{"compound": "ordered GeS0.2Se0.2Te0.6", "space_group": "Cm", "method": "SevenNet-l3i5 (machine-learned potential)", "lowest optical phonon frequency at Γ (imaginary shown as negative) [cm⁻¹]": 37.01}
{"compound": "MoS4Zr", "space_group": "P-6m2", "system": "Se dopant on a S site (next to 3 Mo), substituted fraction x = 1/16", "method": "r2SCAN+D3(BJ)", "unit-cell edge length a [Å]": 3.371, "unit-cell edge length c [Å]": 12.33, "mean dopant-site bond length (CN = 3) [Å]": 2.567, "volume change per atom [%]": 0.954}
{"compound": "ordered HfGe0.5Si0.5O4", "space_group": "I-4", "method": "HSE06@PBE", "calculated maximum bandgap in the neighbourhood of the Fermi energy [eV]": 6.366, "calculated energy separation between the highest filled and lowest empty states [eV]": 6.366}
{"compound": "vanadium phosphide", "system": "(10-10)-cut slab, thickness ~8 Å, S replacing the outermost P atoms", "method": "WC", "mean density of states in a window of roughly ±0.2 eV centred on EF [states/eV per atom]": 0.981, "spin polarisation in the vicinity of the Fermi level [%]": -0.08, "highest spin moment of any atom [Bohr magnetons]": 0.276}
{"compound": "TiSnSe4", "space_group": "P2/m", "system": "sheet, 1 layer", "method": "PBE+D3(BJ)", "mean density of states in a window of roughly ±0.2 eV centred on EF [states/eV per atom]": 0.206}
{"compound": "ordered Zr0.5Ti0.5WSi2", "space_group": "Pmm2", "method": "PBE", "mean density of states in a window of roughly ±0.4 eV centred on EF [states/eV per atom]": 0.515}
{"compound": "Pb3Si3Sn2", "space_group": "Pm", "method": "SevenNet-l3i5 (machine-learned potential)", "E_f [eV/atom]": 0.3}
{"compound": "Sb2S3", "space_group": "C2/m", "system": "sheet, 1 layer", "method": "HSE06@PBE", "CBM depth below vacuum [eV]": 4.5}
{"compound": "AgMg3", "space_group": "P63/mmc", "system": "(0001) surface, 9.7 Å film", "method": "PBEsol", "work function [eV]": 4.0}
{"compound": "HfRuP", "space_group": "P31m", "system": "B substituting for P (next to 6 Hf and 3 Ru), 1 in 9", "method": "r2SCAN", "unit-cell edge length a [Å]": 6.433, "unit-cell edge length c [Å]": 3.688, "mean dopant-site bond length (CN = 9) [Å]": 2.527, "volume change per atom [%]": -1.054}
{"compound": "BiS3Sb", "system": "neutral Sb antisite on the S site (next to 1 Bi and 2 Sb) in a sheet, 20-atom simulation cell, with respect to the elemental phases", "method": "AM05", "remark": "doubtful: it includes the strain energy of another functional's geometry", "ΔEf [eV]": 1.3}
{"compound": "I6TiV", "space_group": "P-31m", "system": "neutral H at an interstitial site, 24-atom simulation cell, with respect to the elemental phases", "method": "MACE-MPA-0 (machine-learned potential)", "remark": "doubtful: it includes the strain energy of another functional's geometry", "ΔEf [eV]": 1.0}
{"compound": "C2CrNb (11-20)", "space_group": "P-6m2", "system": "d_slab = 5.8 Å", "method": "r2SCAN", "remark": "doubtful", "work function [eV]": 3.8}
{"compound": "MnFeCo3Ni3", "space_group": "P4mm", "method": "PBE", "mean density of states in a window of roughly ±0.4 eV centred on EF [states/eV per atom]": 1.157, "spin polarisation in the vicinity of the Fermi level [%]": -4.51, "highest spin moment of any atom [Bohr magnetons]": 2.679}
{"compound": "ordered Ga0.5Al0.5Sb0.5P0.5", "space_group": "P3m1", "method": "PBEsol", "unit-cell edge length a [Å]": 4.087, "unit-cell edge length c [Å]": 6.778, "theoretical density [g cm⁻³]": 4.225, "mean NN distance [Å]": 2.450, "average distance from P to its 4 nearest neighbors [Å]": 2.440, "average distance from Sb to its 4 nearest neighbors [Å]": 2.601}
{"compound": "D03-ordered CoFe3 (110)", "system": "d_slab = 4.0 Å", "method": "EAM (force field)", "γ_surf [J/m²]": 1.6}
{"compound": "ordered LiCl0.6Br0.4", "space_group": "R-3m", "method": "PET-MAD-S 1.6+D3(BJ) (machine-learned potential)", "lowest optical phonon frequency at Γ (imaginary shown as negative) [cm⁻¹]": 50.58}
{"compound": "LiFeAs", "space_group": "P4/nmm", "system": "(100) surface, 7.6 Å film", "method": "PBE", "mean density of states in a window of roughly ±0.2 eV centred on EF [states/eV per atom]": 0.634, "spin polarisation in the vicinity of the Fermi level [%]": -29.98, "highest spin moment of any atom [Bohr magnetons]": 2.107}
{"compound": "ScGaAlN3", "space_group": "P3m1", "system": "(11-20) surface, 8.1 Å film", "method": "PBE", "ionization energy [eV]": 4.5}
{"compound": "ordered Pb2Hf0.5Zr0.5SnO6", "space_group": "Amm2", "method": "MACE-MPA-0+D3(BJ) (machine-learned potential)", "volume per atom [Å3/atom]": 14}
{"compound": "Ga4AlN3P2", "space_group": "R3m", "system": "(11-20) surface, 3.4 Å film", "method": "LDA", "CBM depth below vacuum [eV]": 3.6}
{"compound": "ordered Ta0.5Nb0.5Ru (110)", "space_group": "P4/mmm", "system": "d_slab = 8.6 Å", "method": "LDA", "remark": "doubtful: it includes the strain energy of another functional's geometry", "γ_surf [J/m²]": 2.9}
{"compound": "HfS4Sn", "space_group": "P3m1", "system": "P dopant on a S site (site 3 of 4), substituted fraction x = 1/16", "method": "LDA", "remark": "doubtful", "total spin magnetic moment of the cell [Bohr magnetons]": 0.075, "highest spin moment of any atom [Bohr magnetons]": 0.012}
{"compound": "IrRuSe4", "space_group": "P21/c", "method": "SCAN", "remark": "doubtful: it includes the strain energy of another functional's geometry", "excess enthalpy over a mechanical mixture of Pa-3 RuSe2 and Pa-3 IrSe2 [meV atom⁻¹]": 3.559}